Calculated properties

Task: estimate the r²SCAN+rVV10 result for the reaction Zr-O-H* + Sn(NMe2)4 → Zr-O-Sn(NMe2)3* + HNMe2 (next cycle's ligand exchange; following O-H* + ZrCl4 → O-ZrCl3* + HCl and then O-ZrCl3* + H2O → O-ZrCl2(OH)* + HCl and then O-ZrCl2(OH)* + H2O → O-ZrCl(OH)2* + HCl and then O-ZrCl(OH)2* + H2O → O-Zr(OH)3* + HCl; the grafted Zr is bonded to one O and one OH of the surface) on α-cristobalite SiO2(101) with 4.9 single silanols per nm² (1.63 nm² cell).
Answer: energy of the slab's highest occupied state with respect to vacuum after reaction and desorption of any gaseous byproduct -4.51 eV, lowest unoccupied energy level of the product slab with respect to vacuum, without any gaseous by-product -1.72 eV and change in outward dipole moment per cell from the pre-reaction to the post-reaction surface (any gaseous product removed) 0.32 e Å